Σ3 (111)[1-10] symmetric tilt CSL boundary in CsCl-type RhAl with Al substituted by Si, areal solute density 1/0.61 nm⁻² / RPBE (remark: not checked against measurements) / impurity segregation energy at the most favourable site with respect to a substitutional lattice site in bulk RhAl (negative = exothermic) -0.60 eV